Q: What does PBEsol give for rhombohedral yttrium gallium aluminum oxide (Y$_3$GaAl$_4$O$_{12}$) (R3) (keeping the In$_3$GaAl$_4$O$_{12}$ lattice)?
A: The mean distance to the nearest neighbour is 1.926 Å and the mean distance from the Y site to its 6 nearest neighbours is 2.303 Å.